Calculated properties

zincospiroffite (Zn2Te3O8) by r2SCAN meta-GGA -> splitting of the top two valence bands 0.00 eV
C16H18Cl2N2O10Pd [P-1] by r2SCAN+rVV10 -> splitting of the top two valence bands 0.25 eV
SrYCuTe3 [Cmcm] by r2SCAN+rVV10 -> splitting of the top two valence bands 0.00 eV
C6H2K2N2O4 [Pnma] by r2SCAN+rVV10 -> splitting of the top two valence bands 0.00 eV
K3AlBi2 [Ibam] by r2SCAN+rVV10 -> splitting of the top two valence bands 0.04 eV
Ba2YGaS5 [P-1] by r2SCAN+rVV10 -> splitting of the top two valence bands 0.11 eV
BiMoO4F [C2/m] by r2SCAN meta-GGA -> splitting of the top two valence bands 0.41 eV
NdBr2F [R3m] by r2SCAN+rVV10 -> splitting of the top two valence bands 0.17 eV
NaCuHfS3 [P21/m] by r2SCAN meta-GGA -> splitting of the top two valence bands 0.43 eV
Tl3TbBi2S6 [C2/m] by r2SCAN+rVV10 -> splitting of the top two valence bands 0.65 eV
RbCdAsO4 [R-3] by r2SCAN meta-GGA -> splitting of the top two valence bands 0.06 eV
Ba2LaGaTe5 [P-1] by r2SCAN+rVV10 -> splitting of the top two valence bands 0.15 eV
Cs2KScF6 [Fm-3m] by r2SCAN meta-GGA -> splitting of the top two valence bands 0.00 eV
AgCu2TaS4 [I-42m] by r2SCAN meta-GGA -> splitting of the top two valence bands 0.00 eV
Zn2(PO4)(OH) (zinc hydroxyphosphate) [P-1] by r2SCAN meta-GGA -> splitting of the top two valence bands 0.12 eV
SrMgSF2 [P4mm] by r2SCAN meta-GGA -> splitting of the top two valence bands 0.00 eV
Ag2SiS3 [Cmc21] by r2SCAN meta-GGA -> splitting of the top two valence bands 0.17 eV
LuBi2O4Br [P4/mmm] by r2SCAN meta-GGA -> splitting of the top two valence bands 0.71 eV
rock-salt cesium bromide by r2SCAN+rVV10 -> splitting of the top two valence bands 0.00 eV
Y2O2(CO3) (yttrium oxycarbonate) [Ama2] by r2SCAN meta-GGA -> splitting of the top two valence bands 0.00 eV
CsRb2InI4 [P2/m] by r2SCAN+rVV10 -> splitting of the top two valence bands 0.75 eV
HfTiO4 (hafnium titanate) [P-1] by r2SCAN meta-GGA -> splitting of the top two valence bands 0.02 eV
KLaS2 (potassium lanthanum sulfide) [P63/mmc] by r2SCAN+rVV10 -> splitting of the top two valence bands 0.00 eV
CaPtH6 [R-3m] by r2SCAN meta-GGA -> splitting of the top two valence bands 0.00 eV
Y2O2(CN2) [P63/mmc] by r2SCAN meta-GGA -> splitting of the top two valence bands 0.00 eV
Sr2YPaP4 [P2/m] by r2SCAN+rVV10 -> splitting of the top two valence bands 0.06 eV
Li4P2S6 [P-3m1] by r2SCAN meta-GGA -> splitting of the top two valence bands 0.01 eV
BaSrZrS4 [I4mm] by r2SCAN+rVV10 -> splitting of the top two valence bands 0.20 eV
K2CuIBr6 [I4/mmm] by r2SCAN+rVV10 -> splitting of the top two valence bands 1.07 eV
RbK3Na2Br6 [C2/m] by r2SCAN+rVV10 -> splitting of the top two valence bands 0.00 eV
Cs2NaTlAs2 [Ibam] by r2SCAN+rVV10 -> splitting of the top two valence bands 0.11 eV
ZnRh2Te4 [Fd-3m] by r2SCAN+rVV10 -> splitting of the top two valence bands 0.00 eV